Computed values

With PET-MAD-S 1.6+D3(BJ) (machine-learned potential), we obtain for cubic Mg2AgSb in No. 225 an elastic tensor component C11 of 54.70 GPa, an elastic tensor component C12 of 62.33 GPa and an elastic tensor component C44 of 11.04 GPa.
With PET-OMat-S (machine-learned potential), we obtain for tetragonal MgZr2Pd3 in No. 123 an elastic tensor component C11 of 78.67 GPa, an elastic tensor component C12 of 105.8 GPa, an elastic tensor component C13 of 97.77 GPa, an elastic tensor component C33 of 126.8 GPa and an elastic tensor component C44 of 41.06 GPa.
Calculations on rhombohedral Ga2Al3As4N in No. 160 with DFT-PBEsol (remark: doubtful: the cell is unstable against strain in DFT) yield an elastic tensor component C11 of 81.09 GPa, an elastic tensor component C12 of 106.2 GPa, an elastic tensor component C13 of 44.40 GPa, an elastic tensor component C33 of 168.2 GPa and an elastic tensor component C44 of 32.03 GPa.
Calculations on rhombohedral TaSiCSn in No. 160 with PET-OMat-S (machine-learned potential) (remark: doubtful: the cell is unstable against strain in DFT) yield an elastic tensor component C11 of 129.3 GPa, an elastic tensor component C12 of 105.5 GPa, an elastic tensor component C13 of 85.56 GPa, an elastic tensor component C33 of 300.1 GPa and an elastic tensor component C44 of -67.09 GPa.
With SevenNet-0 (machine-learned potential), we obtain for K3LuNb2O8 in P-3m1 an elastic tensor component C11 of 71.75 GPa, an elastic tensor component C12 of 48.24 GPa, an elastic tensor component C13 of 9.05 GPa, an elastic tensor component C33 of 70.44 GPa and an elastic tensor component C44 of 2.44 GPa.
Calculations on trigonal Mg5HgO6 in No. 164 with DFT-PBEsol (remark: doubtful: the cell is unstable against strain in DFT) yield an elastic tensor component C11 of 279.4 GPa, an elastic tensor component C12 of 85.16 GPa, an elastic tensor component C13 of 79.86 GPa, an elastic tensor component C33 of 316.9 GPa and an elastic tensor component C44 of -1462 GPa.
Calculations on tetragonal Ta2Pd in No. 139 with EAM (force field) (remark: doubtful: it relaxed to a cell whose proportions differ from the given one's by over 8%) yield an elastic tensor component C11 of 318.6 GPa, an elastic tensor component C12 of 36.24 GPa, an elastic tensor component C13 of 131.9 GPa, an elastic tensor component C33 of 226.6 GPa and an elastic tensor component C44 of 45.99 GPa.
With SevenNet-l3i5 (machine-learned potential), we obtain for tetragonal LuVSe4 in No. 88 (remark: doubtful: the cell is unstable against strain in DFT) an elastic tensor component C11 of 91.79 GPa, an elastic tensor component C12 of 66.25 GPa, an elastic tensor component C13 of 46.39 GPa, an elastic tensor component C33 of 59.22 GPa and an elastic tensor component C44 of 4.07 GPa.